DFT results

crystal, method, longest carbon-hydrogen bond length in the adsorbate [Å], C–C bond distance in the adsorbate [Å]
C2H6_ads on copper (111), rev-vdW-DF2, 1.11, 1.52